Task: estimate the rev-vdW-DF2 result for the reaction Ir(EtCp)(cod)* → Ir(cyclo[C(CHCH3)CHCHCHCH])(cod)* + H* on Ir(111) precovered with 5.6 CO per nm² (1.61 nm² cell, cod: 1,5-cyclooctadiene) (remark: this method missed its lab check on clean surfaces' barriers; the barrier may be too high, as the path starts above the reactants' lowest state; only an estimate, as no saddle converged).
Answer: forward activation barrier from the adsorbed reactant 1.05 eV and change in apparent activation energy relative to the clean surface, both measured from the gas phase 0.43 eV

Q: What does optB88-vdW//rev-vdW-DF2 give for the reaction CH3OH* → CH2OH* + H* on Mo(321) precovered with 7.2 Cl per nm² (1.11 nm² cell) (remark: the same calculation in rev-vdW-DF2 missed its lab check on clean surfaces' barriers)?
A: The forward activation barrier from the adsorbed reactant is 1.43 eV, the reverse activation barrier from the separately adsorbed products is 1.21 eV, the ETS relative to the gas-phase reactant is 0.42 eV and the change in apparent activation energy relative to the clean surface, both measured from the gas phase is 0.72 eV.

Task: estimate the optB88-vdW//rev-vdW-DF2 result for the reaction HCOOH* → COOH* + H* on Ru(0001) precovered with 3.1 Me-amd per nm² (1.59 nm² cell, Me-amd: N,N'-dimethylacetamidinate) (remark: the same calculation in rev-vdW-DF2 missed its lab check on clean surfaces' barriers).
Answer: forward activation barrier from the adsorbed reactant 0.49 eV and reverse activation barrier from the separately adsorbed products 1.22 eV

Task: estimate the r2SCAN+rVV10//rev-vdW-DF2 result for the Cl-transfer step from adsorbed AlCl3 to the Rh(100) surface, AlCl3* → AlCl2* + Cl* (remark: the same calculation in rev-vdW-DF2 missed its lab check; it probably has a faster way to split).
Answer: forward activation barrier from the adsorbed reactant 0.11 eV and ETS relative to the gas-phase reactant -2.72 eV

Q: What does RPBE//rev-vdW-DF2 give for the reaction NiCp(NO)* → Ni(Cp)* + NO* on Al/Ni-terminated NiAl(110) precovered with 22.4 Ni per nm² (supercell area of 0.94 nm²) (remark: the surface itself rearranges; the layer rearranges into a higher form than its reference, and a lower one may exist; an adsorbed state may be short-lived)?
A: The forward activation barrier from the adsorbed reactant is 0.98 eV.